Calculated properties

Task: estimate the r²SCAN result for amorphous Ge22In14Te64 (remark: a learned potential made the glass).
Answer: static dielectric constant 27.0

Q: What does r²SCAN with HSE06's shift give for amorphous Y oxynitride with 7% N (remark: a learned potential made the glass)?
A: The theoretical Tauc gap is 3.54 eV and the refractive index at 633 nm is 2.038.